DFT results

At the r2SCAN+D4 level, Sc₄Hf₅Ge₈Se₂₄ (space group Cm) shows a total magnetic moment per atom of 0.00 μ_B/atom.
At the DFT (r2SCAN) level, a (001)-oriented surface of gallium titanium oxide (Ga₂TiO₅) (space group P2₁/c) shows a γ_surf of 0.99 J/m².
According to hybrid DFT (HSE06), potassium niobium molybdenum oxide (K₂Nb₄Mo₂O₁₇) (space group P3̄m1) has a theoretical E_g of 3.53 eV.
According to r2SCAN+rVV10, LiBe2InTe4 (space group I-42m) has a ΔH_f of -0.56 eV atom⁻¹.
At the r2SCAN+rVV10 level, a (112̄0)-oriented surface of Al₃SbTe₆ (space group P3̄1c) shows a γ_surf of 0.27 J/m².
According to DFT (r2SCAN), ZnBeS2 (space group F-43m) has a bulk modulus of 86 GPa.
At the DFT (r2SCAN) level, Na14Cd3Sb4O20 (space group P1) (element: Na) shows a sodium binding energy (weakest-bound atom) of 1.40 eV, an extraction voltage of the most weakly bound Na atom of 1.40 V, an effective volume of the most weakly bound Na atom of 13.1 Å³, a change in net cell magnetisation due to a single neutral Na vacancy of 1 μB and a Na deintercalation onset voltage of 1.40 V.
At the DFT (r2SCAN) level, magnesium indium antimonide (Mg₅InSb₄) (space group Cm) shows a total magnetic moment per atom of 0.00 μ_B/atom.